DFT results

When a pair made of a N-on-O substitution and a Li-on-Zn substitution (NO–LiZn) in ZnO (charge -1, spin 1/2, about C3v symmetry, nucleus: Zn with 1 N at 1.93 Å and 3 O at 1.98 to 2.02 Å, 1.93 Å from the atom with the most spin, mean of 3 alike) is calculated with hybrid DFT (HSE06), the quadrupole coupling eQVzz/h of ⁶⁷Zn is -18.9 MHz, the field-gradient asymmetry η is 0.85, the net spin on the atom (in its Voronoi cell) is 0.012 electrons, the net s spin on the atom (in its PAW sphere) is -0.006 electrons, the net p spin on the atom (in its PAW sphere) is -0.003 electrons and the net d spin on the atom (in its PAW sphere) is 0.019 electrons.
When a pair made of a Zn-on-Al substitution and a Li-on-Al substitution (ZnAl–LiAl) in AlN (charge 0, spin 3/2, about Cs symmetry, nucleus: Zn with 4 N at 1.98 to 2.04 Å, part of the defect, 3.78 Å from the atom with the most spin) is calculated with r²SCAN on HSE06 geometries, the quadrupole coupling eQVzz/h of ⁶⁷Zn is 23.2 MHz and the net spin on the atom (in its Voronoi cell) is 0.051 electrons.